Simulation summary

Task: estimate the ωB97M-V//ωB97X-D3(BJ) result for the gas-phase dissociative electron attachment e⁻ + La(NH2)3 → La(NH2)2 + NH2⁻ (remark: not checked against measurements).
Answer: thermochemical threshold energy at 0 K 3.44 eV

Task: estimate the ωB97M-V//ωB97X-D3(BJ) result for electron attachment to an isolated SiH$_{2}$(NiPr$_{2}$) molecule with dissociation into neutral SiH$_{2}$ and the NiPr$_{2}$⁻ anion (remark: not checked against measurements).
Answer: thermochemical threshold energy at 0 K 2.07 eV

Q: What does PBE0-D3(BJ)//ωB97X-D3(BJ) give for the gas-phase dissociative electron attachment e⁻ + TiCpF2 → TiF2 + Cp⁻ (remark: not checked against measurements)?
A: The thermochemical threshold energy at 0 K is 2.36 eV.

Q: What does ωB97M-V//ωB97X-D3(BJ) give for the gas-phase electron-impact dissociative ionization e + CHF=CF → F⁺ + CHFC + 2e (parent molecule: 1,2-difluorovinyl radical) (remark: not checked against measurements)?
A: The thermochemical threshold energy at 0 K is 21.70 eV.

Task: estimate the r2SCAN-D4//ωB97X-D3(BJ) result for the gas-phase dissociative electron attachment e⁻ + ZrEtCl3 → ZrCl3 + C2H5⁻ (remark: not checked against measurements).
Answer: thermochemical threshold energy at 0 K 3.08 eV

Q: What does B2GP-PLYP-D3(BJ)//ωB97X-D3(BJ) give for the gas-phase dissociative ionization e⁻ + InH2(iPr) → InH2 + iPr⁺ + 2 e⁻ (remark: not checked against measurements)?
A: The thermochemical threshold energy at 0 K is 9.63 eV.

Q: What does B2GP-PLYP-D3(BJ)//ωB97X-D3(BJ) give for the gas-phase dissociative ionization e⁻ + HfCp(NH2) → HfCp⁺ + NH2 + 2 e⁻ (remark: not checked against measurements; a ground state's spin is unsure)?
A: The thermochemical threshold energy at 0 K is 10.46 eV.

Q: What does r2SCAN-D4//ωB97X-D3(BJ) give for the gas-phase dissociative electron attachment e⁻ + Si(tBu)Cl2 → SiCl2⁻ + tBu (remark: not checked against measurements)?
A: The thermochemical threshold energy at 0 K is 0.35 eV.